First-principles data

We ran r2SCAN+rVV10 on a Ta atom (bonded to 5 Cl, and to F of the surface) of intact adsorbed TaCl5 on fluorinated (-111) face of monoclinic-phase HfO2 carrying 18.3 fluorine atoms per square nanometer (adsorbed at a surface density of 0.76 × 10¹⁴ per cm²) (remark: the surface is metastable, as it has a lower form; partly dissociated, with a bond stretched by over 18%; a bond of the surface opens) and found that its shortest Ta–Cl bond is 2.24 Å, its longest Ta–Cl bond length is 2.74 Å, its adsorbate–surface Ta–F bond length is 2.07 Å and its height above the topmost non-hydrogen atom of the adsorbate-free surface is 2.1 Å.
We ran optB88-vdW//rev-vdW-DF2 on the reaction Ni(CH2CHCH2)(Cp)* → Ni(CH2CHCH)(Cp)* + H* on Ni-terminated δ-Ni2Si(100) (axes b < a < c) (remark: the same calculation in rev-vdW-DF2 missed its lab check; an adsorbate's ring lies on the surface, and has nearly left its metal) and found that its transition-state energy relative to the adsorbed reactant is 0.53 eV.
We ran r2SCAN+rVV10 with HSE06 band edges on platinum at the aluminum position in B3 aluminum antimonide (remark: spin-orbit coupling matters here, and is left out; less sure for a partly filled d or f shell) and found that its trap level E_t − E_v (+/0) is 0.42 eV, its trap depth E_c − E_t (+/0) is 1.34 eV, its trap level E_t − E_v (0/-) is 0.84 eV, its trap depth E_c − E_t (0/-) is 0.92 eV, its trap level E_t − E_v (-/2-) is 1.34 eV and its trap depth E_c − E_t (-/2-) is 0.41 eV.
When interstitial vanadium diffusion in alpha-quartz germania in P3121 (path: the lowest for long-range travel along one line, charge +2) is calculated with r2SCAN meta-GGA (remark: a rival form or path lies close; not checked against measurements), the activation volume for migration (positive when the barrier increases with pressure) is -2.4 Å3.
We ran ωB97M-V/SMD//B3LYP-D4 with no outer waters on [Ba(C3H3O4)(H2O)8]+ in water (capped square antiprismatic, singlet, ligand bound by 1 carboxyl O, protonated at carboxyl O; ligand, in any protonation state: malonate) and found that its Wiberg index of the barium–carboxyl oxygen bond is 0.05 and its maximum barium–water bond order (Wiberg) is 0.04.
When a near-interface P–H complex (P on the Si site) in Al2O3/Si(001) (3.2 Å below the upper Al2O3/Si(001) interface (interface 1), in the Si) is calculated with r2SCAN meta-GGA (remark: one site in one model; the passivant doesn't stay bonded at the defect; this method missed its lab check), the Si–H bond length in charge state 0 is 1.496 Å, the harmonic Si-H stretch wavenumber, charge state 0 is 1994 1/cm, the anharmonically corrected Si-H stretching frequency, q = 0 is 1838 1/cm, the harmonic Si–²H stretching frequency, charge state 0 is 1435 1/cm and the anharmonic Si-D LVM wavenumber, q = 0 is 1355 1/cm.
When gaseous GaBr3(PMe3) (name: tribromo(trimethylphosphine)gallium) is calculated with G0W0@ωB97X-D3(BJ)//ωB97X-D3(BJ) (remark: not checked against measurements), the IE of occupied level 2, numbered from the top with degenerate levels merged is 9.8 eV, the IE of occupied level 3, numbered from the top with degenerate levels merged is 10.1 eV, the IE of occupied level 4, numbered from the top with degenerate levels merged is 10.3 eV, the IE of occupied level 5, numbered from the top with degenerate levels merged is 11.6 eV, the IE of occupied level 6, numbered from the top with degenerate levels merged is 13.4 eV and the IE of occupied level 7, numbered from the top with degenerate levels merged is 14.6 eV.
When an O atom (bonded to 3 In and 1 Zn; 2.93 Å from the defect) at interstitial H (charge -1; as H on metal; nearest metals In at 1.9 Å, In at 2.0 Å, Zn at 2.7 Å, In at 3.2 Å and In at 3.4 Å) in amorphous InZnO_x (In/Zn = 5/1) is calculated with r2SCAN meta-GGA (remark: such values missed their lab check; a learned potential made the glass; usually not the lowest form at this charge), the ¹⁷O quadrupole coupling constant (C_Q) is 3.70 MHz and the electric field gradient asymmetry parameter is 0.35.
When a Ga atom (with a share of the trapped electrons; neighbours O at 1.83, 1.89 and 1.90 Å; nearest metal Zn at 2.58 Å; 1.59 Å from the defect) at an O vacancy (charge 0; the missing O was bonded to 1 Ga and 2 Zn; nearest metals Zn at 1.3 Å, Ga at 1.6 Å, Zn at 1.7 Å, Zn at 3.4 Å and Ga at 3.5 Å) in amorphous GaZnO_x (Ga/Zn = 1/2) is calculated with r2SCAN meta-GGA (remark: a learned potential made the glass), the excess s-electron population in the atomic sphere over that of the same atom in the absence of the defect is 0.05.
We ran r2SCAN meta-GGA on the (10-11) surface of TaN in P-6m2 (WC-type structure, 17.2 Å slab, relaxed in the 1×1 cell, cut between atomic planes 1.59 Å apart, with Ta outermost on one side and N on the other, on the side cut with N outermost, for the Ta atom 2.13 Å below the outermost atom) (remark: r2SCAN probably overstates the clean faces' magnetism) and found that its outward relaxation relative to the bulk-terminated position is 0.01 Å, its in-plane shift Δr_∥ from the bulk lattice site is 0.01 Å, its net Bader charge is 1.74 e, its minimum Ta-N distance is 2.14 Å and its atomic moment μ_at is 0.00 μ_B.
When the gas-phase reaction Sb(N(CH3)2)3 + O → Sb(CH3NCH2)(N(CH3)2)2 + OH is calculated with PW6B95-D3(BJ)//ωB97X-D3(BJ) (remark: the same calculation in ωB97M-V missed its lab check on activation energies; the saddle lies below the separated products), the activation enthalpy ΔH‡ at 298 K for the triplet pathway from isolated reactants is -136.3 kJ/mol.
We ran G0W0@ωB97X-D3(BJ)//ωB97X-D3(BJ) on gaseous W(iPr)F5 (name: pentafluoro(isopropyl)tungsten) (remark: not checked against measurements) and found that its IE of occupied level 13, numbered from the top with degenerate levels merged is 17.3 eV, its IE of occupied level 14, numbered from the top with degenerate levels merged is 17.5 eV, its IE of occupied level 15, numbered from the top with degenerate levels merged is 17.9 eV, its IE of occupied level 16, numbered from the top with degenerate levels merged is 18.3 eV, its IE of occupied level 17, numbered from the top with degenerate levels merged is 20.1 eV and its IE of occupied level 18, numbered from the top with degenerate levels merged is 23.1 eV.
When a titanium–magnesium defect pair (Ti_Hf–Mg_Hf) in ordered Hf0.5Zr0.5O2 in Pc (ferroelectric orthorhombic phase with alternating (001) planes of Hf and Zr, q = 0) is calculated with r2SCAN meta-GGA (remark: such values missed their lab check), the O 1s XPS binding energy shift from the pristine host (initial-state approximation, one atom 3.0 Å away from the defect center) is -0.44 eV, the O 1s XPS binding energy shift from the pristine host (initial-state approximation, one atom 3.1 Å away from the defect center) is -0.39 eV, the initial-state O 1s BE shift vs. pristine bulk (one atom at 3.2 Å from the defect center, lower-valued of 2 distinct environments there) is -0.11 eV, the O 1s BE(defective) − BE(pristine), initial state only, single atom, higher-valued of 2 kinds of site at 3.2 Å from the defect centre is 2.50 eV, the O 1s XPS binding energy shift from the pristine host (initial-state approximation, one atom 3.6 Å away from the defect center) is 0.52 eV and the O 1s XPS binding energy shift from the pristine host (initial-state approximation, one atom 3.8 Å away from the defect center) is -0.33 eV.
When F at the Ir/β-Si3N4 coincidence phase boundary, (111) plane of Ir against (0001) plane of β-Si3N4 (one solute atom per 1.60 nm², with Si3N4 strained 3.2% and 3.2% to fit a 25:3 surface-cell match at 30° rotation) is calculated with RPBE (remark: the same calculation in r2SCAN missed its lab check; an idealized interface, with no sites tried inside the Si3N4; the fracture surfaces are metastable), the change in ideal work of separation per segregant atom, Rice-Wang thermodynamic model, segregant on the Ir fracture surface (negative if embrittling) is -0.03 eV.
When the reaction GeH3SiH3(g) → GeH3* + SiH3* (dissociative adsorption) at two bonded surface atoms (bare Ge and bare Ge) on H-terminated Ge(110) except at the reaction site (in-plane supercell area 1.36 nm²) is calculated with HSE06-D3(BJ)//r2SCAN+rVV10 (remark: not checked against measurements; other bonds change too; the product isn't quite the equation's), the energy of the product relative to the separated reactants is -0.74 eV.
When the reaction cyclo[CCCHCHCHCH]* → CCHCHCHCHC* on Mo/Si-terminated tetragonal MoSi2(110) is calculated with optB88-vdW//rev-vdW-DF2 (remark: the same calculation in rev-vdW-DF2 missed its lab check), the transition-state energy relative to the adsorbed reactant is 2.06 eV.
When the band of the antisymmetric Si-C stretch of CH3 bonded to Si (mixed with the rock of CH3 bonded to Si; 2 modes per cell) at the reacting site after the step SiMe3(NMe2) → SiMe3* + NMe2* on bare monoclinic ZrO2(-111) (1.3 nm² cell) is calculated with DFT (PBEsol) (remark: the product may have lower forms), the average bond length for the stretching mode is 1.872 Å.
When the band of the Si-O stretch of OH bonded to Hf and Si (mixed with the torsion of OH bonded to Si; 2 modes per cell) at the reacting site after the step O-HfCl3* + H2O → O-HfCl2(OH)* + HCl (earlier: HfCl4 binds at O-H and loses Cl as HCl) on (101) surface of α-cristobalite SiO2 with 4.9 Q³ silanols/nm² (1.6 nm² per periodic cell) is calculated with DFT (PBEsol) (remark: the product may have lower forms), the average bond length for the stretching mode is 1.686 Å.
When gaseous Fe(iPr-amd)2 (name: bis(N,N'-diisopropylacetamidinato)iron) is calculated with B2GP-PLYP-D3(BJ)//ωB97X-D3(BJ) (remark: not checked against measurements; spin-contaminated; an electronic state is unsure; more diffuse functions might bind the anion more; the ion is at best metastable), the electron affinity E(optimized neutral) − E(optimized anion) is -0.67 eV and the vertical detachment energy (VDE) of the anion is -0.37 eV.
We ran PBEsol ΔSCF on r2SCAN+rVV10 geometries on a C atom (bonded to 3 H and C; one of 2 alike) of intact adsorbed HNEt2 on clean Mo(110) surface (adsorbed at a surface density of 0.89 × 10¹⁴ per cm²) (remark: not checked against measurements) and found that its core-level C 1s binding-energy shift (relative to C bonded to 3 H and C in gaseous HNEt2, after adding the adsorbate-free surface's work function) is -0.90 eV.
We ran LAK on r2SCAN geometries on an O atom (bonded to 3 In and 1 Zn; 2.99 Å from the defect) at interstitial H (charge +1; as a hydroxyl; nearest metals In at 2.5 Å, In at 2.7 Å, In at 2.8 Å, Zn at 2.9 Å and Zn at 3.1 Å) in amorphous In-Ga-Zn oxide (In:Ga:Zn = 2:1:3) (remark: such values missed their lab check; a learned potential made the glass) and found that its ¹⁷O quadrupole coupling constant (C_Q) is 3.91 MHz.
When tetragonal (P42/nmc) HfO2 with Mg on 6.25% of the cation sites and W on 6.25% of the cation sites (stress-free, one quasi-random Hf28Mg2W2O64 cell) is calculated with DFT (PBEsol) (remark: not checked against measurements; the tetragonal cell is distorted, and is tetragonal only on average), the one third of the trace of the optical dielectric tensor is 5.15.
When the reaction Ir(MeCp)(cod)* → Ir(cyclo[CCH2CH2CHCHCH2CH2CH])(MeCp)* + H* on Ir(211) precovered with 7.7 O per nm² (1.82 nm² cell, cod: 1,5-cyclooctadiene) is calculated with RPBE//rev-vdW-DF2 (remark: it binds differently on the clean surface), the E_TS(covered) − E_TS(clean), both relative to the gas phase is 5.29 eV.
When a Ga atom (bonded to 4 O; 3.66 Å from the defect) at interstitial H (charge +1; as a hydroxyl; nearest metals Ga at 2.3 Å, In at 2.4 Å, Ga at 2.5 Å, In at 2.7 Å and Ga at 2.8 Å) in amorphous InGaO_x (In/Ga = 1/5) is calculated with HSE06 on r2SCAN geometries (remark: such values missed their lab check; a learned potential made the glass), the C_Q(⁷¹Ga) is 27.0 MHz.